DFT results

At the DFT-PBEsol level, the hafnium cobalt germanide HfCoGe [P4/nmm, #129] shows a density of states N(E) averaged over approximately EF ± 0.4 eV of 0.702 states/eV per atom. According to DFT-PBEsol, the Pd-Au compound Pd3Au4 [Immm, #71] has a formation enthalpy of -0.09 eV per atom. According to AM05, Ge on the Sb site (site 5 of 6) in indium gallium antimonide InGaSb2 [Pm, #6] (site fraction 1/12) has a theoretical E_gap (HOMO-LUMO) of 0.000 eV. At the HISS level, the (001) surface of LiMnF4 [P21/c] (13.1 Å film) shows a VBM depth below vacuum of 9.81 eV. According to DFT-r2SCAN, Zr on the Y site in barium calcium yttrium telluride Ba2CaYTe4 [P2/m, #10] (site fraction 1/4) has a density of states N(E) averaged over approximately EF ± 0.4 eV of 0.345 states/eV per atom. At the DFT-PBEsol level, the Rh-Ni-Al compound Rh3NiAl2 [P4/mmm, #123] shows a net magnetic moment μ of 0.24 Bohr magnetons per atom. At the DFT-PBEsol level, neutral interstitial Cs in cesium cadmium chloride Cs3CdCl5 [I4/mcm, #140] (supercell size: 36 atoms, reference: pure elements) shows an E_form of 0.40 eV. At the PET-OMat-S (machine-learned potential) level, the Pd-Pt-Cu compound PdPt5Cu4 [P2/m, #10] shows a bulk modulus K of 193 GPa. According to DFT-PBEsol, the (100) surface of gadolinium telluride GdTe2 [P4/nmm, #129] (slab thickness = 8.8 Å) has an electron affinity (EA) of 4.58 eV. At the vdW-DF-C09 level, a (100)-oriented film of Ba-Sr-Au compound BaSrAu4 (~7 Å slab cut parallel to the {11-20} planes of the hexagonal parent structure) shows a density of states N(E) averaged over approximately EF ± 0.2 eV of 0.264 states/eV per atom. According to DFT-HSE06, Ag2RuSOF4 [Cm, #8] (remark: doubtful: it includes the strain energy of another functional's geometry) has a formation enthalpy of -0.96 eV per atom. At the DFT-HSE06 level, the (010) surface of hafnium manganese oxide HfMnO4 [P2/c, #13] (slab thickness = 15.4 Å) (remark: not the ground state) shows a theoretical band gap of 2.61 eV.